Calculated properties

Ti2SiGe (Pmmm) by LDA (remark: without LO-TO splitting) => top zone-centre optical mode 378 cm^-1
Cu₃CaSi₂ (C2/m, #12) by PBEsol => near-Fermi-level density of states (DOS, window half-width ≈ 0.4 eV) 0.401 states/eV per atom, energy per atom referenced to the P6/mmm structure -51.64 meV/atom
HgZn3Te4 (I-42m) by PBEsol (remark: without LO-TO splitting) => top zone-centre optical mode 191 cm^-1
Bi₃SbTe₆ (R3m, #160) by rev-vdW-DF2 => theoretical band gap 0.2 eV
K2SnHfSe4 (Imma) by r2SCAN => mean atomic volume 28 A^3/atom
PtRhScMg (P4̄2m, #111) by SG4 => near-Fermi-level density of states (DOS, window half-width ≈ 0.4 eV) 0.358 states/eV per atom
Zn₂PdY₃ (P4/mmm, #123), -2.4% uniaxial strain along [001] by PET-OMat-S (machine-learned potential) => strain energy Es 2.931 meV/atom, uniaxial normal stress (compression negative) -1.771 GPa
BiIn₂As (P4̄m2, #115) by r2SCAN => ρ 6.404 g/cm3, mean nearest-neighbour distance 2.745 angstrom, a 4.544 angstrom, c 6.448 angstrom, average nearest-neighbor distance at the 4-coordinate As site 2.701 angstrom
Cu2ZnGeTe4 (I-4), at 3 GPa by PBEsol => theoretical band gap 0.0 eV
Pt₂TiS₂Se₄ (P3̄m1, #164) by LDA => near-Fermi-level density of states (DOS, window half-width ≈ 0.2 eV) 0.259 states/eV per atom
InGaMgSe₂STe (P1, #1) by SG4 => effective mass of electrons 0.17 m_e
VSi₂C₃ (Cmc2₁, #36), Cmc21 order with 33% unlike pairs by PBEsol+DMFT => largest long-lived d-shell local moment in the paramagnetic state 0.254 μB, max. instantaneous d moment 1.752 μB, quasiparticle mass renormalization 1.256
FeTl₂BiO₆ (R3, #146) by HSE06 (remark: not the ground state) => ρ 9.392 g/cm3, mean nearest-neighbour distance 2.101 angstrom, a 5.632 angstrom, c 14.86 angstrom, average nearest-neighbor distance at the 6-coordinate Tl site 2.297 angstrom
SnCu₂Sr₂Ge₃ (Amm2, #38) by PBEsol => theoretical band gap 0.0 eV
V₂Bi₃ScO₉ (C2/m, #12) by PBEsol => average nearest-neighbor distance at the 6-coordinate V site 1.951 angstrom
C₅H₅NTe₃ (P1̄, #2), at 4.5 GPa by rVV10 (remark: doubtful: the gap is so narrow that the bands may be crossed or inverted) => theoretical band gap 0.1 eV